{"formula": "orthorhombic AgYBaSTe₂", "sg": "Cmcm", "xc": "PBEsol", "remark": "doubtful", "static dielectric constant ε_0": 17.7}
{"formula": "tetragonal NiPd₅", "sg": "P4/mmm", "xc": "r2SCAN", "volume [Å^3/atom]": 14.3}
{"formula": "hexagonal Al₃Cu₂Sr", "sg": "P6/mmm", "xc": "r2SCAN", "D(E) averaged from about 0.2 eV below to about 0.2 eV above E_F [states/eV per atom]": 0.293}
{"formula": "BaCdAu2Ga", "sg": "I-4m2", "xc": "PBEsol", "bulk modulus B_0 [GPa]": 66}
{"formula": "cubic KNaS", "sg": "F-43m", "xc": "LDA", "volume [Å^3/atom]": 26.7}
{"formula": "B2 MnPd", "sg": "Pm-3m", "case": "+3.6% shear strain between [110] and [001]", "xc": "r2SCAN", "remark": "not the ground state; without LO-TO splitting", "highest phonon wavenumber at q = 0 (without LO–TO splitting) [cm⁻¹]": 220}
{"formula": "HfMo2C3", "sg": "P-3m1", "xc": "SevenNet-l3i5 (machine-learned potential)", "heat of formation [eV/atom]": -0.31}
{"formula": "trigonal AlCo₂Si₂", "sg": "P-3m1", "case": "(10-10) biaxial strain, ε = +0.75%", "xc": "PBEsol", "volume [Å^3/atom]": 12.2}
{"formula": "tetragonal Al₂CuW", "sg": "P4/mmm", "xc": "EAM (force field)", "remark": "doubtful: it relaxed to a cell whose proportions differ from the given one's by over 8%", "elastic tensor component C11 [GPa]": 78.16, "elastic tensor component C12 [GPa]": 145.2, "elastic tensor component C13 [GPa]": 98.73, "elastic tensor component C33 [GPa]": 148.2, "elastic tensor component C44 [GPa]": 44.61}
{"formula": "cubic rubidium hexachloroplumbate", "sg": "Fm-3m", "xc": "r2SCAN", "static dielectric constant ε_0": 7.5}
{"formula": "Zr2TiVAs2", "sg": "Immm", "xc": "PBEsol", "remark": "doubtful", "enthalpy of mixing ΔH_mix from the I4/mmm end members ZrTiAs and ZrVAs [meV atom⁻¹]": -12.38}
{"formula": "orthorhombic AgYSrSe₃", "sg": "Cmcm", "xc": "SevenNet-0 (machine-learned potential)", "heat of formation [eV/atom]": -1.53}
{"formula": "Rb2MgC2O6", "sg": "R-3m", "xc": "PBEsol", "remark": "doubtful", "harmonic average of the effective mass of holes over crystal directions [m_0]": 1.777}
{"formula": "In4P3Sb", "sg": "R3m", "xc": "r2SCAN", "ρ [g/cm^3]": 5.003, "mean nearest-neighbour distance [Å]": 2.587, "cell length a [Å]": 4.286, "cell parameter along the c axis [Å]": 42.19, "⟨d⟩ from the Sb site to its 4 NNs [Å]": 2.756}
{"formula": "TaNbRu", "sg": "Fmmm", "xc": "PBEsol", "remark": "without LO-TO splitting", "highest phonon wavenumber at q = 0 (without LO–TO splitting) [cm⁻¹]": 281}
{"formula": "monoclinic PbIn₂HgBr₄", "sg": "C2/m", "xc": "PET-OMat-S (machine-learned potential)", "heat of formation [eV/atom]": -0.81}
{"formula": "tetragonal Mn₃Ti₂Gd", "sg": "P4/mmm", "xc": "MACE-MPA-0 (machine-learned potential)", "remark": "not the ground state; without LO-TO splitting", "highest phonon wavenumber at q = 0 (without LO–TO splitting) [cm⁻¹]": 210}
{"formula": "LaHfNO2", "sg": "I212121", "xc": "r2SCAN+D3(BJ)", "volume [Å^3/atom]": 13.8}
{"formula": "rhombohedral In₂Mg", "sg": "R32", "xc": "r2SCAN", "volume [Å^3/atom]": 24.3}
{"formula": "monoclinic ordered CdSe₀.₂₅Te₀.₇₅", "sg": "Pm", "xc": "LDA", "calculated minimum direct band gap [eV]": 0.284}
{"formula": "orthorhombic CuBa₂S₃", "sg": "Immm", "xc": "HSE12", "volume [Å^3/atom]": 26.8}
{"formula": "Fe3GaZn2", "sg": "P6/mmm", "xc": "MACE-MPA-0 (machine-learned potential)", "remark": "not the ground state", "bulk modulus B_0 [GPa]": 113}
{"formula": "tetragonal NiRhY₂", "sg": "P4/mmm", "xc": "HSE06", "elastic tensor component C33 [GPa]": 152.0, "elastic tensor component C44 [GPa]": 36.03, "VRH Poisson's ratio": 0.337, "longitudinal sound velocity v_l (polycrystalline) [km s⁻¹]": 4.523, "aggregate shear-wave velocity V_S [km s⁻¹]": 2.241, "Debye temperature (elastic) [K]": 278.2}
{"formula": "triclinic ZrCaSiGeO₇", "sg": "P1", "xc": "r2SCAN+D3(BJ)-ATM", "conduction-band effective mass [m_0]": 0.57}
{"formula": "rhombohedral ZnCdLi₂Sb₂", "sg": "R3m", "xc": "HSE06", "calculated energy gap [eV]": 1.08}
{"formula": "LaCuO2", "sg": "P63/mmc", "xc": "HISS", "calculated energy gap [eV]": 4.38}
{"formula": "rhombohedral Lu₄SiGe₃O₁₄", "sg": "R-3m", "xc": "HSE06", "calculated energy gap [eV]": 5.56}
{"formula": "monoclinic NbMg₄S₃O₂", "sg": "Cm", "xc": "HSE06", "heat of formation [eV/atom]": -1.51}
{"formula": "monoclinic Ba₂La₂S₃OCl₂", "sg": "Pm", "xc": "MACE-MPA-0 (machine-learned potential)", "remark": "without LO-TO splitting", "highest phonon wavenumber at q = 0 (without LO–TO splitting) [cm⁻¹]": 393}
{"formula": "monoclinic In₃Zn₂AlPt₃Ba₃", "sg": "Cm", "xc": "PET-OMat-S (machine-learned potential)", "heat of formation [eV/atom]": -0.57}
{"formula": "MgZnSe2", "sg": "Pna21", "xc": "PBEsol", "heat of formation [eV/atom]": -0.93}
{"formula": "rhombohedral ordered HgS₀.₇₅Se₀.₂₅", "sg": "R3m", "xc": "r2SCAN", "remark": "without LO-TO splitting", "highest phonon wavenumber at q = 0 (without LO–TO splitting) [cm⁻¹]": 275}